DFT results

formula & case & functional & remark & result \\
\hline
HCOOH on hydroxylated β-Ga₂O₃(010) with 5.8 nm⁻² terminal and 5.8 nm⁻² bridging OH & undissociated, 0.73 molecules/nm² & ωB97M-V//r2SCAN+rVV10 & not checked against measurements; partly dissociated, with a bond stretched by over 18%; at best metastable, as a reacted form is lower in r2SCAN+rVV10 & adsorption energy E_ads (negative = exothermic) -1.14 eV \\
CH₃N(CH₃)CH₂C(CH₃)O on Al/Ni-terminated NiAl(110) + 2.4 dmap/nm² precoverage & 1.64 nm² cell, dmap: 1-dimethylamino-2-propoxide & r2SCAN+rVV10//rev-vdW-DF2 & the same calculation in rev-vdW-DF2 missed its lab check on clean surfaces; the layer has a lower arrangement that the search missed & E_ads (negative if bound) -0.42 eV \\
CH4 adsorbed on α-cristobalite SiO2(101) with 4.9 Si-H per nm² & coverage 0.61 per nm², intact & r2SCAN+rVV10 & not checked against measurements & adsorption energy E_ads (negative = exothermic) -0.14 eV \\
MoF6 adsorbed on Si-terminated tetragonal MoSi2(112) precovered with 7.3 F per nm² & 1.24 nm² cell & optB88-vdW//rev-vdW-DF2 & the same calculation in rev-vdW-DF2 missed its lab check on clean surfaces; the surface itself rearranges; the layer rearranges into a higher form than its reference, and a lower one may exist; may include a further rebuilding of the surface & E_ads (negative if bound) -1.25 eV \\
Hf(NEtMe)4 adsorbed on fluorinated bixbyite Y2O3(111), with 3.1 bridging F per nm² & undissociated, 0.52 molecules/nm² & HSE06-D3//r2SCAN+rVV10 & not checked against measurements & adsorption energy E_ads (negative = exothermic) -2.45 eV \\
Cl* on F-precovered (12.3 nm⁻²) Ru/Si-terminated CsCl-type RuSi(110) & cell cross-section 0.97 nm^2 & rev-vdW-DF2 & this method missed its lab check on clean surfaces; the surface itself rearranges; the layer rearranges into a lower form than its reference; the layer has a lower arrangement that the search missed; may include a further rebuilding of the surface & E_ads (negative if bound) -2.87 eV \\
Al(CH₃)₂Cl on the Al-precovered (16.4 atoms nm⁻²), Al/Sc-terminated Al₃Sc(111) surface & cell cross-section 1.16 nm^2 & r2SCAN+rVV10//rev-vdW-DF2 & the same calculation in rev-vdW-DF2 missed its lab check on clean surfaces; the surface itself rearranges; an adsorbed state may be short-lived & E_ads (negative if bound) -1.38 eV \\
W(CO)6 adsorbed on 4H-SiC(0001), with one H on each top Si atom & coverage 1.02 per nm², intact & RPBE-D3//r2SCAN+rVV10 & not checked against measurements & adsorption energy E_ads (negative = exothermic) -0.35 eV \\
O₃/m-ZrO₂(001) (clean surface) & undissociated, 0.93 molecules/nm² & HSE06-D3//r2SCAN+rVV10 & the surface is metastable, as it has a lower form; at best metastable, as a reacted form is lower in r2SCAN+rVV10; a bond of the surface opens & adsorption energy E_ads (negative = exothermic) -1.77 eV \\
Ru(acac)2(CO)2 adsorbed on Ru(10-15) precovered with 4.1 CH3 per nm² & 1.69 nm² cell, acac: acetylacetonate & RPBE//rev-vdW-DF2 & the same calculation in rev-vdW-DF2 missed its lab check on clean surfaces & E_ads (negative if bound) 1.52 eV \\
Co(iPr-dad)2 adsorbed on Si-terminated CoSi2(111) precovered with 5.4 Cl per nm² & 1.49 nm² cell, iPr-dad: 1,4-diisopropyl-1,4-diazabutadiene & optB88-vdW//rev-vdW-DF2 & the same calculation in rev-vdW-DF2 missed its lab check on clean surfaces & E_ads (negative if bound) -2.67 eV; coverage-induced change in adsorption energy from the clean surface (positive if weaker) -0.97 eV \\
NbCl₅ adsorbed on Si-terminated NbSi₂(101̄2) precovered with 16.9 Nb per nm² & cell cross-section 1.53 nm^2 & rev-vdW-DF2 & this method missed its lab check on clean surfaces; the surface itself rearranges; the layer rearranges into a lower form than its reference; an adsorbed state may be short-lived; it may split as it lands; the layer is metastable & E_ads (negative if bound) -6.78 eV \\